Ta2Ag [P4/nmm] by WC -> electronic density of states near the Fermi level (within about 0.2 eV) 0.650 states/eV per atom
A15 Nb3Sn [Pm-3n] by WC (remark: doubtful: the average over energy may be far from the value at the Fermi level itself, and can even change the other way) -> electronic density of states near the Fermi level (within about 0.2 eV) 1.529 states/eV per atom
Al3B2P4Sb [R3m], fixed Al3B2As4Sb cell by N12 -> electronic density of states near the Fermi level (within about 0.2 eV) 0.143 states/eV per atom
AlTiO3 [R-3], +1% (0001) biaxial strain by GAM -> electronic density of states near the Fermi level (within about 0.2 eV) 0.442 states/eV per atom, spin polarization around the Fermi energy 100 %, highest spin magnetic moment among all atomic sites 0.890 Bohr magnetons
Cu3InO2 [R-3m] by DFT-HSE06 -> electronic density of states near the Fermi level (within about 0.2 eV) 0.033 states/eV per atom
RhMnCaP2 [I-4m2], [100] axis strained uniaxially by -1% by DFT-r2SCAN -> electronic density of states near the Fermi level (within about 0.2 eV) 0.374 states/eV per atom, E_strained − E_unstrained 1.170 meV per atom, stress along the uniaxial loading direction (positive for tension) -2.381 GPa
Zn2Pt3V [P4/mmm] by AM05 -> electronic density of states near the Fermi level (within about 0.2 eV) 0.508 states/eV per atom
Ti4MoWC4 [Pm], +0.75% biaxial strain in the (001) plane by r²SCAN+rVV10 -> electronic density of states near the Fermi level (within about 0.2 eV) 0.294 states/eV per atom